Computed values

[r2SCAN+SOC] Au3P11 [Cm], electrons (remark: The undoped crystal's own electrons and holes change the coefficient by 10 μV/K or more up to 10¹⁸ per cm³ at 600 K and up to 10¹⁹ at 900 K, and the second set's often at heavier doping and lower temperature too. Those values hang on the gap, and on giving electrons and holes the same relaxation time. r2SCAN usually makes a gap too narrow. HSE06 gives these bands a gap of 1.06 eV): Seebeck coefficient at 300 K and a carrier concentration of 1e+18 cm⁻³ = -533 μV K⁻¹, Seebeck coefficient at 300 K and a carrier concentration of 1e+19 cm⁻³ = -338 μV K⁻¹, Seebeck coefficient at 300 K and a carrier concentration of 1e+20 cm⁻³ = -164 μV K⁻¹, Seebeck coefficient at 300 K and a carrier concentration of 1e+21 cm⁻³ = -47 μV K⁻¹
[HSE06+SOC] CaHfSiO5 [C2/c], holes: Seebeck coefficient at 300 K and a carrier concentration of 1e+18 cm⁻³ = 728 μV K⁻¹, Seebeck coefficient at 300 K and a carrier concentration of 1e+19 cm⁻³ = 530 μV K⁻¹, Seebeck coefficient at 300 K and a carrier concentration of 1e+20 cm⁻³ = 330 μV K⁻¹, Seebeck coefficient at 300 K and a carrier concentration of 1e+21 cm⁻³ = 124 μV K⁻¹
[HSE06+SOC] monoclinic tantalum diantimonide [C2/m], electrons as charge carriers: Seebeck coefficient at 300 K and a carrier concentration of 1e+18 cm⁻³ = -16 μV K⁻¹, Seebeck coefficient at 300 K and a carrier concentration of 1e+19 cm⁻³ = -17 μV K⁻¹, Seebeck coefficient at 300 K and a carrier concentration of 1e+20 cm⁻³ = -30 μV K⁻¹, Seebeck coefficient at 300 K and a carrier concentration of 1e+21 cm⁻³ = -25 μV K⁻¹
[r2SCAN+SOC] SnO [Cmce], electrons: Seebeck coefficient at 300 K and a carrier concentration of 1e+18 cm⁻³ = -482 μV K⁻¹, Seebeck coefficient at 300 K and a carrier concentration of 1e+19 cm⁻³ = -287 μV K⁻¹, Seebeck coefficient at 300 K and a carrier concentration of 1e+20 cm⁻³ = -116 μV K⁻¹, Seebeck coefficient at 300 K and a carrier concentration of 1e+21 cm⁻³ = -32 μV K⁻¹